First-principles data

According to PBEsol, a Sn-on-Bi substitution (SnBi) (site 2 of 3) in a sheet of In2SbBi (1 in 6) has a lattice constant a of 4.766 Å, a height between the outermost atoms of 13.41 Å, a mean distance from the doped site to its 4 nearest neighbours of 3.130 Å and a change in area per atom of -0.194 %.
At the PBE level, a neutral Zr vacancy in ZrTi3Si4 [Cmc21] (32-atom cell) shows a density of states within about 0.4 eV of the Fermi level of 0.496 states/eV per atom.
At the revPBE level, a neutral Na vacancy (site 4 of 4) in Na4Mg4Sb3P [Cm] (48-atom cell) (remark: doubtful) shows a net spin moment of the cell of 0.415 μB and a largest spin moment on one atom of 0.042 μB.
At the optB88-vdW level, the (100) surface of NiCu5 [C2/m] (6.1 Å film) shows a density of states within about 0.2 eV of the Fermi level of 0.448 states/eV per atom.